DFT results

Task: estimate the r2SCAN+U result for Na$_2$CuZrO$_4$ in C2/m.
Answer: density 4.73 g/cm³ and energy above competing phases 57 meV/atom

Q: What does r2SCAN meta-GGA give for RbBaYWO$_6$ in F$\bar{4}$3m?
A: The density is 6.69 g/cm³, the energy above competing phases is 11 meV/atom and the cohesive energy is 6.17 eV/atom.

Task: estimate the r2SCAN+U result for Nd$_2$Cu$_2$O$_5$ in Pbam.
Answer: density 7.48 g/cm³

Task: estimate the r2SCAN+rVV10 result for Hf2OS3 in P21/m.
Answer: density 6.51 g/cm³, energy above competing phases 58 meV/atom and cohesive energy 6.51 eV/atom